Simulation summary

Te at the Σ9 symmetric tilt grain boundary with [1-10] tilt axis and (221) habit plane in fcc Ag, one solute atom per 0.76 nm² by PBEsol (remark: the same calculation in r2SCAN missed its lab check) → solute binding energy at the most stable site relative to a substitutional site in bulk Ag, negative if bound -0.34 eV